First-principles data

TiN (100), bare, reaction Si2Cl6 → Si(SiCl3)Cl2* + Cl* at a full inhibitor layer of butanethiol (bound by BuSH → C4H9S* + ½ H2; 5.6 per nm²), less one molecule per cell,, 1.78 nm² cell, gas at 10 Pa / transition-state theory on optB88-vdW//r2SCAN+rVV10 (remark: not checked against measurements; a product has no bond to the surface, and might desorb; from a constrained structure, not a true saddle; includes a rearrangement of the surface; other bonds change too; the inhibitors move aside, over an unknown barrier; the reference layer relaxed to a lower form; the top may be a constrained point on the way into the layer; with estimated vibrations) / lg(k_rev/s⁻¹), T = 400 °C: 5.7
clean Mo(110) surface, reaction Ru(tmm)(CO)3 → Ru(tmm)(CO)3* (between the inhibitors; Ru(tmm)(CO)3 = tricarbonyl(trimethylenemethane)ruthenium) at a full inhibitor layer of (dimethylamino)trimethylsilane (bound by SiMe3(NMe2) → SiC5H14N* + ½ H2; 2.0 per nm²), 1.54 nm² cell, gas at 10 Pa / transition-state theory on rev-vdW-DF2//r2SCAN+rVV10 (remark: not checked against measurements; from a constrained structure, not a true saddle; the inhibitors move aside, over an unknown barrier; the top may be a constrained point on the way into the layer; with estimated vibrations) / lg(k_rev/s⁻¹), T = 250 °C: -32.3 / log10 γ (γ = reaction probability per collision) at 250 °C: -9.7
AlN(0001), with NH2 on three in four of the top Al atoms and NH3 on the rest, carrying the product of N-H* + MoOCl4 → N-MoOCl3* + HCl, reaction MoOCl3* + H2 → MoHOCl2* + HCl, 1.00 nm² cell, gas at 10 Pa / transition-state theory on HSE06-D3(BJ)//r2SCAN+rVV10 (remark: not checked against measurements; the polar slab has an unscreened field; the precursor's own reaction is doubtful) / lg(k_rev/s⁻¹), T = 250 °C: 7.1 / Arrhenius desorption energy E_des of the gaseous product, T = 250 °C: 0.35 eV / log10 k_des (k_des in s⁻¹) for the gaseous product at 250 °C: 11.7 / log10 γ (γ = reaction probability per collision) at 250 °C: -11.2
bare Ru(0001), reaction HfCl4 → HfCl3* + Cl* at a full inhibitor layer of acetone (bound by acetone → C3H5O* + ½ H2; 4.4 per nm²), less one molecule per cell,, 1.57 nm² cell, gas at 10 Pa / transition-state theory on rev-vdW-DF2//r2SCAN+rVV10 (remark: not checked against measurements; from a constrained structure, not a true saddle; the inhibitors move aside, over an unknown barrier; with estimated vibrations) / lg(k_rev/s⁻¹), T = 250 °C: 11.1 / log10(forward TOF / s⁻¹) at 250 °C, without the back reaction: 4.1